Calculated properties

| Crystal | Case | Functional | Remark | Initial-state O 1s core-level binding energy shift relative to the O average in the defect-free film [eV] | Defect-induced initial-state shift in the O 1s binding energy of the same atom [eV] |
|---|---|---|---|---|---|
| InGaZnO4 (amorphous, low density, 5.24 g/cm³) | O atom (bonded to 2 In and 1 Ga; to 3 In and 1 Ga without the defect; 3.05 Å from the defect) at an O vacancy (charge 0; the missing O was bonded to 1 In, 2 Ga and 1 Zn; nearest metals Zn at 1.7 Å, Ga at 1.8 Å, Ga at 1.9 Å, In at 2.5 Å and Zn at 3.7 Å) | r²SCAN | not checked against measurements; a learned potential made the glass; with the core hole its sign may differ | -0.12 | -0.22 |